First-principles data

r2SCAN predicts that Zn2TaMg [P4/mmm, tetragonal] has an average volume per atom of 16.1 A^3/atom.